With PET-OMAD-S (machine-learned potential), we obtain for monoclinic ordered Sr₀.₅Ca₀.₅Hg₂ (No. 8) an average volume per atom of 25.8 Å3/atom.
With r²SCAN, we obtain for rhombohedral barium fluosilicate (No. 166) (uniaxial [0001] strain of +3%) a strain energy per atom of 3.953 meV/atom and a uniaxial normal stress (compression negative) of 3.042 GPa.
With vdW-DF3-opt1, we obtain for hexagonal ordered W₀.₂₅Mo₀.₇₅S₂ (No. 187) a heat of formation of -1.06 eV atom⁻¹.
With r2SCAN+rVV10+SOC, we obtain for monoclinic C₃BrN (No. 11) (at a pressure of 3 GPa) an average volume per atom of 15.4 Å3/atom.